Hf3N6Ti2Zr (space group Pm) (+1.5% (001) biaxial strain, out-of-plane dimension fixed) was studied in PET-OMAD-S (machine-learned potential), where its energy relative to the unstrained cell equals 7.942 meV/atom and its mean in-plane stress, positive in tension equals 7.636 GPa.